Computed values

With r2SCAN, we obtain for CdMgCl4 (space group C2/m) (remark: doubtful: it includes the strain energy of another functional's geometry) a formation enthalpy of -1.74 eV atom⁻¹.